DFT results

When Ag diffusing interstitially in anatase TiO2 (I41/amd) (path: the lowest for long-range travel, charge +1) is calculated with DFT (r2SCAN) (remark: not checked against measurements), the E_m(ΔV/V_0 = -1.5%, hydrostatic strain) is 0.921 eV, the E_m(ΔV/V_0 = +1.5%, hydrostatic strain) is 0.733 eV, the E_m at -2% biaxial (001) in-plane strain is 0.709 eV, the E_m at +2% biaxial (001) in-plane strain is 0.860 eV, the migration energy at -1% strain under uniaxial stress along [100], most favorable orientation is 0.700 eV and the migration energy at +1% strain under uniaxial stress along [100], most favorable orientation is 0.732 eV. We ran DFT (r2SCAN) on C diffusing interstitially in alpha-Al2O3 (R-3c) (path: the lowest for long-range travel, charge +4) (remark: depends on the cell's size; a rival form or path lies close; not checked against measurements) and found that its E_m(ΔV/V_0 = -1.5%, hydrostatic strain) is 3.729 eV, its E_m(ΔV/V_0 = +1.5%, hydrostatic strain) is 3.536 eV, its E_m at -2% biaxial (001) in-plane strain is 4.211 eV, its E_m at +2% biaxial (001) in-plane strain is 3.000 eV, its migration energy at -1% strain under uniaxial stress along [100], most favorable orientation is 3.625 eV and its migration energy at +1% strain under uniaxial stress along [100], most favorable orientation is 3.431 eV. We ran DFT (r2SCAN) on Hf diffusing interstitially in gallium phosphide GaP (path: the lowest for long-range travel, charge +4) (remark: not checked against measurements) and found that its E_m(ΔV/V_0 = -1.5%, hydrostatic strain) is 2.340 eV, its E_m(ΔV/V_0 = +1.5%, hydrostatic strain) is 2.312 eV, its diffusion barrier with -2% equibiaxial strain applied in the (001) plane (most favourable orientation) is 2.325 eV, its diffusion barrier with +2% equibiaxial strain applied in the (001) plane (most favourable orientation) is 2.282 eV, its migration energy at -1% strain under uniaxial stress along [110], most favorable orientation is 2.284 eV and its migration energy at +1% strain under uniaxial stress along [110], most favorable orientation is 2.277 eV. When migration of the N_C–V_C pair in rocksalt TaC (Fm-3m) (path: the lowest for long-range travel) is calculated with DFT (PBEsol) (remark: a rival form or path lies close; not checked against measurements), the E_m(ΔV/V_0 = -1.5%, hydrostatic strain) is 3.960 eV, the E_m(ΔV/V_0 = +1.5%, hydrostatic strain) is 3.580 eV, the diffusion barrier with -2% equibiaxial strain applied in the (001) plane (most favourable orientation) is 3.941 eV, the diffusion barrier with +2% equibiaxial strain applied in the (001) plane (most favourable orientation) is 3.058 eV, the migration energy at -1% strain under uniaxial stress along [100], most favorable orientation is 3.743 eV and the migration energy at +1% strain under uniaxial stress along [100], most favorable orientation is 3.605 eV.